{"compound": "Ni at the Σ19 (116)[1-10] symmetric tilt grain boundary in bcc Mo", "system": "one solute atom per 0.61 nm²", "method": "r²SCAN", "remark": "only its sign was checked against measurements", "Rice-Wang change in work of separation per solute atom, solute left in its as-cleaved position (negative if embrittling) [eV]": 0.08, "segregation-induced change in ideal work of fracture per unit area, solute staying at its as-cleaved site [J/m^2]": 0.02}
{"compound": "Al-doped Σ11 (113)[11̄0] symmetric tilt grain boundary in fcc Cu", "system": "0.85 nm² per solute atom", "method": "PBEsol", "remark": "only its sign in r2SCAN was checked against measurements", "Rice-Wang change in cleavage work per impurity atom (negative when embrittling), impurity at its minimum-energy site on either cleaved surface [eV]": 0.01}